tetragonal rutile stannic oxide, Rh incorporated on the Sn sublattice (Rh_Sn), charge +1, spin 1, about D2h symmetry, nucleus: Sn with 6 O at 2.05 to 2.10 Å, 3.2 Å from the atom with the most spin, mean of 2 alike by hybrid DFT (HSE06) (remark: the isotropic part lacks core polarization) → A(¹¹⁹Sn) principal value (smallest in magnitude) 51.3 MHz, intermediate-magnitude principal value of the ¹¹⁹Sn hyperfine tensor 51.8 MHz, largest-magnitude principal value of the ¹¹⁹Sn hyperfine tensor 53.4 MHz